## scandium cadmium telluride (Sc6CdTe2) (P-62m, #189)
r2SCAN+rVV10 results
G-modulus: 44 GPa
modulus of elasticity in tension: 111 GPa

## hafnium oxide (Hf4O) (Cmce, #64), (041) surface plane
r²SCAN results
remark: on (041), next to Hf
E_a(N2* dissociation, r2SCAN): 0.25 eV
r2SCAN dissociative adsorption energy of N2 (adjacent fragments): -8.03 eV
r²SCAN transition state energy for dissociative chemisorption of N2: -3.670 eV

## (11-20)-oriented Sr6ScGaB6O18 surface (R-3, #148)
G0W0 from r2SCAN, with the vacuum from r2SCAN results
remark: about 2.2 eV more on a face of like energy
depth of the G0W0 quasiparticle conduction band edge below the vacuum level: -1.84 eV
ionisation energy of the most stable surface (G₀W₀): 6.02 eV

## yttrium rhenium carbide (Y2ReC2) (Pnma, #62)
r²SCAN results
elongation of the Wulff shape: 1.07
Wulff shape flatness: 1.102
proportion of the equilibrium particle surface occupied by the dominant facet type: 37 %
weighted surface energy γ̄ (Wulff shape): 1.75 J/m2
formation energy of a 5 nm nanoparticle: -0.313 eV per atom
equilibrium crystal shape (ECS) sphericity Ψ: 0.92

## Ga2Ag2SeS3 (C2, #5)
DD-RSH-CAM with spin-orbit coupling results
computed E_g: 2.52 eV

## (001)-oriented double perovskite WMgLaNaO6 surface (C2/m, #12)
the study of adsorption in HSE06+D4 (starting from r2SCAN's structures) results
E_ads of OH (HSE06+D4): 1.67 eV

## barium hafnium titanium oxide (Ba2HfTiO6) (Fm-3m, #225)
r²SCAN results
optical dielectric constant calculated with r2SCAN: 5.04

## zirconium titanium nitride (ZrTi4N) (C2/c, #15), point defect He_i
r²SCAN results
interstitial helium binding energy: -2.53 eV
ΔV on adding one He atom: 5.6 Å3
change in the cell's net magnetic moment due to a single helium interstitial: 0.00 μB